First-principles data

Formula & Space group & System & Functional & Remark & Result \\
\hline
AbbA BccB → AbbA CaaC sliding of GaSe-type In2SeTe (Se-In-In-Te from the bottom) on GaSe-type In2SeTe (Te-In-In-Se from the bottom) & - & stacking order: bottom → top, anions: uppercase & r2SCAN+rVV10 & not checked against measurements & fixed lattice constant (a = a_monolayer) 4.154 angstrom; magnitude of the electrostatic potential step across a lone GaSe-type In2SeTe layer on this lattice 0.290 V; electrostatic potential step change (top − bottom, in vacuum) -49.4 mV; switchable 2D polarisation (half the magnitude of the change in vertical dipole per unit area) 0.218 pC/m; binding energy per area between adjacent layers 14.98 meV/Å^2; sliding energy barrier 25.08 meV per unit cell \\
interstitial Ir atom in sp²-bonded a-BN & - & in the +1 charge state, mean over the most stable site of each cell & r2SCAN & the glass is a bond-switching model; the guest binds to a flaw of the glass in some cells & Bader effective charge of Ir, positive for electron loss 0.34 e; total magnetization 0.0 Bohr magnetons \\
amorphous multicomponent oxide with In, Ga and Zn cations in a mole ratio of 1:3:6 & - & In atom (neighbours O at 2.08, 2.10, 2.14, 2.27 and 2.36 Å; nearest metal Zn at 3.00 Å), sample 6, generated by quenching, no defect introduced & r2SCAN & not checked against measurements; a learned potential made the glass & initial-state In 1s core-level shift (CLS) from the mean In binding energy in the defect-free film 0.45 eV \\
gaseous Ni(CO)2 & - & name: dicarbonylnickel & binary-encounter-Bethe (BEB) theory on G0W0 levels//ωB97X-D3(BJ) & not checked against measurements & total electron-impact ionization cross section Q_ion(8 eV) 0.0246 Å²; total electron-impact ionization cross section Q_ion(10 eV) 0.533 Å²; total electron-impact ionization cross section Q_ion(12 eV) 1.06 Å²; total electron-impact ionization cross section Q_ion(15 eV) 1.75 Å²; total electron-impact ionization cross section Q_ion(20 eV) 3.42 Å²; total electron-impact ionization cross section Q_ion(30 eV) 6.36 Å² \\
the aqueous oxidation of the Si-H bond of SiH2(GeH3)-H (a cluster model of SiGe) by H2O2 with HCl & - & 3 further explicit waters, etchant at 1 mol/L, its parts already together, one-step oxidation & B3LYP-D4/C-PCM & this method missed its lab check & ΔG at 25 °C from the lower to the upper of the two points defining the ωB97M-V barrier 114.4 kJ mol⁻¹ \\
Se on Si's site near the interface of pseudomorphic Si0.75Ge0.25 on Si(001) & - & 2.0 Å into the Si from interface 1, at a site bonded to 4 Si & HISS & one site in one model; the same calculation in HSE06 missed its lab check & U_eff (q = +1) 0.40 eV \\
aqueous cleavage of the Si-Si bond of SiH(OSiH3)2-SiH3 (a cluster model of silicon's native oxide) by F⁻ with NH4⁺ & - & associative route in 1 M pre-associated etchant with 3 extra explicit solvent waters & ωB97M-V/SMD//B3LYP-D4 & this method missed its lab check & ΔG of the reactant complex vs. separated reactants (25 °C) 23.5 kJ mol⁻¹; relative Gibbs energy of TS1 (Si-F formation, 25 °C, separated reactants taken as zero) 36.9 kJ mol⁻¹; Gibbs free energy of the first intermediate (adduct) relative to the separated reactants at 25 °C 25.7 kJ mol⁻¹; free energy of the Si–Si cleavage transition state TS2 at 25 °C relative to the reactants at infinite separation 55.5 kJ mol⁻¹; ΔG(separated reactants → Int2) at 25 °C, with the bond cleaved and a new substituent on the central atom 35.7 kJ mol⁻¹; ΔG‡ of TS3 (step with 2 H transfers) with respect to the separated reactants at 25 °C 52.2 kJ mol⁻¹ \\
Mg-doped AlAs (F-43m, 6.25% of Al sites substituted, 1.4×10²¹ cm⁻³) & - & regularly spaced neutral dopants, constrained to the pristine r2SCAN cell, no SO coupling & r2SCAN & not checked against measurements & Fermi-surface band velocity as a fraction of the undoped band's, corrected for folding by the dopant superlattice 0.92; unfolded-band spectral weight at kF 76 %; Mg-derived fraction of the band at the Fermi level EF 1.6 %; projected weight of the undoped band on the atom to be replaced, at the Fermi surface 1.1 % \\
TiN(111), with a full layer of NH in the places of the next N & - & etch step *NH + HF(g) → F (on 1 Ti) + *NH-H (HF splitting its H-F bond), surface unit cell of 0.93 nm² & rev-vdW-DF2//r2SCAN+rVV10 & not checked against measurements; a surface atom is also pulled from its site & reaction energy from the separated reactants to the product -0.29 eV \\
reaction Al(CH3CH(CH2)CH3)3* → Al(CH3CH(CH2)CH3)2* + CH3CH(CH2)CH3* on Al-terminated θ-CuAl2(001) precovered with 1.6 acac per nm² & - & 1.83 nm² cell, acac: acetylacetonate & r2SCAN+rVV10//rev-vdW-DF2 & the same calculation in rev-vdW-DF2 missed its lab check on clean surfaces' barriers; any barrier to entering the layer is left out; only an estimate, as no saddle converged & ETS − E(gas-phase reactant) -0.70 eV \\
a single Mo adatom on two layers of pseudomorphic Ag on Pt(111) & - & - & PBEsol & the same calculation in r2SCAN+rVV10 missed its lab check on metal adatoms; the added element's arrangement is assumed & Eb of the adatom relative to the free atom (negative = bound) -2.326 eV \\
the reaction AlBrCl* → AlBr* + Cl* on Al-terminated D023-ZrAl3(110) & - & - & harmonic transition-state theory on r2SCAN+rVV10//rev-vdW-DF2 & the same calculation in rev-vdW-DF2 missed its lab check on barriers & log10 of the forward rate constant in s⁻¹ at 200 °C 9.2; log10 of the forward rate constant in s⁻¹ at 300 °C 9.8; log10 of the forward rate constant in s⁻¹ at 400 °C 10.2; log10 of the reverse rate coefficient in s⁻¹ per surface site at 300 °C, for unit coverages of the reacting species 10.2 \\
2H-MoSe2 & - & calcium replacing molybdenum (Ca_Mo), Δμi = 0 for all elements, relative to the elemental phases & HSE06 & a hybrid suits this metal reservoir poorly; not checked against measurements & formation energy for EF in the middle of the band gap 1.99 eV; preferred defect charge q with the electron chemical potential at mid-gap -1 e; defect formation energy ΔHD,q (q = 0, EF = EV) 2.44 eV; defect formation energy ΔHD,q (q = -1, EF = EV) 2.69 eV; defect formation energy ΔHD,q (q = -2, EF = EV) 3.66 eV \\
6-atom Re cluster on CH3-terminated Si(111), with one CH3 per top-layer Si atom & - & most stable configuration found, no reaction with the surface & r2SCAN+rVV10 & this method missed its lab check & E/atom above the bulk metal 3.69 eV; cluster binding energy per atom with respect to atoms in vacuum (> 0 if bound) 4.27 eV \\
monoclinic HfO2 & P21/c & In on Hf's site next to Nb on Hf's site, charge 0, atom: In with 7 O at 2.09 to 2.35 Å, part of the defect & r2SCAN ΔSCF & such values missed their lab check, which had only other elements & ΔEB(In 3d) relative to In_Hf (q = -1) 0.29 eV; initial-state term of ΔEB(In 3d) (reference: In on the Hf site, defect charge -1) 0.30 eV; final-state contribution to the In 3d core-level shift relative to In on the Hf site in charge state -1 -0.01 eV \\
intermediate in aqueous HF2⁻ cleavage of the Si-N bond of Si(NH2)3-NH2, a Si3N4 cluster model & - & 1 further explicit water, etchant at 1 mol/L, associative path; at this point: adduct & B3LYP-D4/C-PCM & - & Si–N_LG distance (LG: leaving group) 2.002 angstrom; internuclear separation R(Si–F) of the new bond 1.732 angstrom; angle between the newly bound group and the leaving group at the reaction center 179 deg \\
gas-phase dissociative electron attachment e⁻ + MnCp(CO)(PF3) → MnCp(CO) + PF3⁻ & - & - & PBE0-D3(BJ)//ωB97X-D3(BJ) & not checked against measurements; a ground state's spin is unsure & thermochemical onset at 0 K 1.07 eV \\
bare (01-12) surface of α-Fe2O3 & - & reaction Fe* + WF6(g) → [1 W in Fe's place, with 3 F adsorbed]* + FeF3(g) at a top Fe atom (originally bonded to 5 O), surface unit cell of 1.35 nm² & r2SCAN+rVV10 & not checked against measurements; a structure isn't fully relaxed & conversion-step reaction energy (negative = exothermic) -0.58 eV \\
4H-SiC (P63mc) with V on 6.25% of the Si sites (3.0×10²¹ cm⁻³) & - & periodic array of neutral dopants, site beside 4 C (quasi-cubic), at the undoped r2SCAN lattice, no spin-orbit coupling & r2SCAN & not checked against measurements & ΔE on doping of the lowest split CBM level (minority spin) -0.079 eV; spectral weight of the lowest component of the split conduction band minimum in the minority-spin channel 76 %; shift of the second-lowest minority-spin CBM-derived level upon doping 0.323 eV; 2nd-lowest Ec sublevel spectral weight (minority spin) 8 % \\
V_As near the In0.5Al0.5As/In0.5Ga0.5As(001) interface, with the In0.5Al0.5As pseudomorphic & - & 8.1 angstroms inside the In0.5Al0.5As from interface 2, at a site with 2 Al and 2 In bonds & HSE06 & one site in one model; one charge is only metastable; this method missed its lab check; includes rebonding & ε_vert(0→-1) − E_VBM(In0.5Ga0.5As) 1.16 eV; lattice relaxation energy following the vertical 0 → -1 transition 0.50 eV; ε_vert(-1→0) − E_VBM(In0.5Ga0.5As) 0.11 eV; lattice relaxation energy following the vertical -1 → 0 transition 0.55 eV; mass-weighted displacement ΔQ between charge states 0 and -1 11.5 amu^½ Å \\
dissociation of adsorbed cyclo[CH(O)CHCHCHCH] into adsorbed Cp and O on Rh(100) & - & - & harmonic transition-state theory on r2SCAN+rVV10//rev-vdW-DF2 & the same calculation in rev-vdW-DF2 missed its lab check on barriers & log10 of the forward rate constant in s⁻¹ at 200 °C 5.8; log10 of the forward rate constant in s⁻¹ at 300 °C 7.1; log10 of the forward rate constant in s⁻¹ at 400 °C 8.1; log10 of the reverse rate coefficient in s⁻¹ per surface site at 300 °C, for unit coverages of the reacting species -2.4 \\
SnF4 (001) & - & ligand transfer F* + Ga(CH3)3 → CH3* + GaF(CH3)2, which hands CH3 to a top Sn atom (originally bonded to 6 F), surface unit cell of 1.65 nm² & HSE06-D3(BJ)//r2SCAN+rVV10 & not checked against measurements & energy of the deepest minimum found relative to the separated reactants -2.37 eV; energy of the separated products relative to the most strongly bound state found 1.05 eV \\
gaseous Co(SiH3)(CO)3 & - & name: tricarbonyl(silyl)cobalt & ωB97M-V//ωB97X-D3(BJ) & - & cation relaxation energy (E_rearranged − E_neutral geometry) -0.79 eV; energy change on anion relaxation after vertical electron attachment (with structural rearrangement) -1.20 eV \\
amorphous In-Ga oxide (In:Ga = 1:5) & - & Ga atom (bonded to 5 O; 3.46 Å from the defect) at an O vacancy (charge +2; the missing O was bonded to 3 Ga; nearest metals Ga at 1.4 Å, Ga at 2.2 Å, Ga at 2.4 Å, Ga at 3.4 Å and Ga at 3.5 Å) & r2SCAN & not checked against measurements; a learned potential made the glass; the structure isn't a minimum in HSE06; includes a lasting rearrangement of the glass; without the cell's charged background, about 0.2 eV higher per unit of positive charge; with the core hole its sign may differ & initial-state Ga 1s core-level shift (CLS) from the mean Ga binding energy in the defect-free film -0.14 eV; change in the atom's initial-state Ga 1s binding energy on introducing the defect -0.11 eV \\
amorphous In-Ga-Zn oxide (In:Ga:Zn = 2:3:1) & - & O atom (bonded to 1 In and 2 Ga; to 1 In and 3 Ga without the defect; 3.96 Å from the defect) at interstitial H (charge +1; as a hydroxyl; nearest metals Ga at 2.4 Å, Ga at 2.6 Å, In at 2.7 Å, Ga at 2.8 Å and Ga at 3.0 Å) & LAK on r2SCAN geometries & such values missed their lab check; a learned potential made the glass & ¹⁷O C_Q 3.14 MHz \\
HCHO on Ir(111) with 7.8 preadsorbed Cl atoms per nm² & - & 1.03 nm² surface supercell & r2SCAN+rVV10//rev-vdW-DF2 & the same calculation in rev-vdW-DF2 missed its lab check on clean surfaces; the layer rearranges into a higher form than its reference, and a lower one may exist; an adsorbed state may be short-lived; the search may have missed a lower arrangement of the layer & chemisorption or physisorption energy (negative if bound) -0.55 eV; change in adsorbate binding energy from the clean surface (positive = weakened, negative = strengthened) 0.79 eV \\
In2O3 (Ia-3) with P on 6.25% of the In sites (1.9×10²¹ cm⁻³) & - & periodic array of neutral dopants, site beside 6 O, at the undoped r2SCAN lattice, site symmetry 2, no spin-orbit coupling & r2SCAN & the same calculation in HSE06 missed its lab check; the host is distorted throughout the cell & computed electron-induced band gap change in the pristine host (jellium model, equal carrier density) -0.087 eV; upward shift of the absorption onset energy (pristine host, same electron density, uniform neutralising background) 2.270 eV; electron optical mass in the jellium-doped pure host at equal carrier density 0.729 m_e; bare plasma frequency ωp of the dopant-free host with equally many electrons in jellium 2.69 eV \\
a 6-atom Mo cluster on bare β-Si3N4(0001) & - & lowest form found, unreacted with the surface & rev-vdW-DF2 & the same calculation in r2SCAN+rVV10 missed its lab check; an atom lies within the surface; the intact adatom is only metastable; a cluster reacted with the surface in this method; the surface is metastable, as it has a lower form; the flat form isn't level & Eb/n relative to isolated adatoms (positive = attractive) -0.03 eV; energy cost of splitting off one atom as an isolated adatom -0.04 eV \\
BAs (F-43m) with Si on 6.25% of the As sites (2.3×10²¹ cm⁻³) & - & periodic array of neutral dopants, at the undoped r2SCAN lattice & r2SCAN & the same calculation in HSE06 missed its lab check & spin-orbit-induced change in the Drude effective mass of the dopant-free host with the same number of holes in rigid bands 6 % \\
Si-Si bond cleavage in Si(SiH3)F2-SiH3 (a cluster model of silicon) by HF2⁻ in aqueous solution & - & 1 extra explicit H2O, 1 M etchant, associative mechanism & r2SCAN-D4/SMD//B3LYP-D4 & this method missed its lab check; the change with temperature is unreliable; with so few waters the barrier may be far off & log10 of the per-bond transition state theory rate in s⁻¹ at 80 °C in 1 M etchant 4.0 \\
SiClI surface species on NiSi(010) with Ni and Si in the outermost layer (axis lengths b < a < c) & - & - & rev-vdW-DF2 & - & adsorbate net charge from Bader charge analysis -0.21 e; ΔWF on adsorption, 1.16 nm² per adsorbate -0.02 eV; ω_max of the adsorbate (harmonic) 515 cm-1 \\
hexagonal La2O3(0001) hydroxylated to 10.0 OH groups/nm² & - & Cl atom (in Cl5Si2; bonded to Si) of the adsorbed product of the step O-H* + Si2Cl6 → O-Si(SiCl3)Cl2* + HCl (SiCl3 = trichlorosilyl), adsorbed at a surface density of 0.83 × 10¹⁴ per cm² & r2SCAN ΔSCF on r2SCAN+rVV10 geometries & its lab check passed, but had no case like this; one of several forms of this termination; the surface is metastable, as it has a lower form; the product may have lower forms; a little less sure, as it converged slowly & binding energy Eb of the chlorine 2p3/2 level with respect to the vacuum level of the surface without adsorbates (calibrated to one measured line) 201.88 eV \\